orthorhombic dysprosium nickel silicide DyNiSi [Pnma, #62] was studied in DFT-HSE06 (remark: 4f levels left out), where its calculated E_g equals 0.00 eV. Ba2ZnSi2O7 [C2/c] was studied in r2SCAN+rVV10, where its CB to CB+1 separation ΔE at the CBM k-point equals 1.00 eV, its minimum splitting between the top two valence bands near the VBM equals 0.02 eV, its m_h* along the lightest direction equals 2.02 mₑ, its highest hole effective mass in any crystal direction equals 13.02 mₑ, its absolute VBM offset between spin channels equals 0.00 eV and its VB1–VB2 splitting at the VBM equals 0.15 eV. 6H-perovskite ZnBa3Sb2O9 was studied in DFT-HSE06, where its calculated minimum direct band gap equals 4.13 eV and its calculated band gap including spin-orbit coupling equals 4.13 eV. Within DFT-r2SCAN, the (111) face of orthorhombic tantalum molybdenum boride TaMoB [Cmcm, #63] is found to have an adsorption energy of intact H2O (r²SCAN) of -0.99 eV. The (001) surface of AgHg2GaS4 [I-42m] was studied in HSE06, as a correction to r2SCAN+rVV10, where its E_vac − E_VBM (HSE06) equals 5.95 eV and its electron affinity χ calculated with HSE06 equals 4.73 eV. The (112) face of tetragonal LaAuBi2 intermetallic [P4/nmm, #129] was studied in r2SCAN+rVV10, where its vacuum work function equals 4.02 eV. Within DFT-r2SCAN, stannite ZnCu2SiS4 is found to have an enthalpy of formation of -0.68 eV atom⁻¹. tetragonal Ca2Cs3I2Cl5 [I4/mmm, #139] was studied in DD-r2SCANH with spin-orbit coupling, where its bandgap difference (lowest direct − fundamental, DD-r2SCANH) equals 0.00 eV. tetragonal ThSiSe [I4/mmm, #139] was studied in r2SCAN+rVV10, where its elongation of the crystal's equilibrium form equals 1, its flatness of the Wulff construction equals 2.06, its fractional area of the dominant set of symmetry-equivalent faces on the Wulff polyhedron equals 48 %, its average surface energy γ_avg of the Wulff particle equals 0.90 J/m^2, its ΔE_f (5 nm particle) equals -1.178 eV atom⁻¹ and its particle sphericity from the Wulff construction equals 0.84. Within DFT-r2SCAN, the (01-15) face of rhombohedral Zr8O2N3 [R-3m, #166] is found to have an E_surf of 1.86 J/m^2. Within r2SCAN, against HSE06's band edges, antimony substituting for tellurium in monoclinic ZnCu2SiTe3S [Cm, #8] is found to have a deepest defect level measured from the nearest band edge of 0.44 eV, an acceptor energy level E_A measured from the top of the valence band of 0.67 eV, a classical energy barrier to non-radiative capture at the defect of 0.69 eV and an acceptor PL peak energy of 0.56 eV. The (11-1) surface of InRuO4 [P21/c] was studied in DFT-r2SCAN, where its ionization potential equals 6.59 eV.